First-principles data

We ran LAK with a full core hole on r²SCAN geometries on an O atom (neighbours Ga at 1.83 Å (which has 5 O), In at 2.12 Å (6 O), In at 2.13 Å (5 O)) in amorphous InGaZnO4 with a low mass density of 5.53 g cm⁻³ (quenched, defect-free, sample ID 6, 1 eV broadening applied, energy calibrant: measured ZnO peak) (remark: not checked against measurements; a learned potential made the glass) and found that its O K-edge σ_abs at peak 1 of 2 is 1.04 Mb and its oxygen K-edge photoabsorption cross section at peak 2 of 2 is 0.70 Mb.